First-principles data

When the point defect Vac_Te^0 (site 2 of 6) in a sheet of ScBiSb2Te6 (supercell size: 20 atoms) is calculated with r²SCAN, the height between the outermost atoms is 7.314 Å, the mean outward shift of the defect site's first shell of neighbours is -0.016 Å and the largest shift of a host atom is 0.279 Å. When a (001) slab of SiGe in Pmma, #51 (5.5-Å-thick slab passivated with hydrogen) is calculated with MS2, the electron affinity is 3.2 eV. When a (001) slab of intermetallic Ni2Cu3 in C2/m, #12 (8.0 Å thick film) is calculated with GGA-PBE, the surface energy is 2.3 J/m2. We ran GGA-PBEsol on Mg3CdZn2O6 in P3m1 and found that its elastic Debye temperature is 576.0 K. When the point defect Vac_Sc^0 (site 1 of 2) in scandium indium nitride (Sc3InN4) in I4/mmm, #139 (supercell size: 32 atoms) is calculated with GGA-PBE (remark: doubtful: the moment doesn't fit the electron count, so bands are partly filled on this k-mesh), the net spin moment of the cell is 1.131 μB and the largest spin moment on one atom is 0.099 μB. We ran GGA-PBE on a (11-20) slab of nickel nitride (Ni3N) in P6322, #182 (6.9 Å thick film) and found that its work function is 4.6 eV. We ran GGA-PBEsol on Mn3Fe4 in R-3m and found that its net magnetic moment is 1.6 μB/atom. When a two-dimensional structure of niobium oxide (Nb2O5) is calculated with GGA-PBE, the theoretical widest gap near the Fermi level is 2.879 eV and the theoretical gap between filled and empty levels is 2.879 eV. When the point defect H_i^0 in Al2PAs in P3m1, #156 (48-atom cell, chemical potentials of the pure elements) is calculated with PET-OMat-S+D3(BJ) (machine-learned potential), the formation energy is 1.4 eV. We ran r²SCAN on Pb substituting for Al (site 1 of 2) in YTiAl2O6 in R3 (25% Pb) and found that its change in volume per atom is 9.949 %. We ran PW91 on orthorhombic PtSi and found that its density of states within about 0.2 eV of the Fermi level is 0.233 states/eV per atom. We ran GGA-PBE on a (100) slab of Si3C2Ge in Imm2, #44 (8.1 Å thick film) and found that its surface energy is 1.4 J/m2.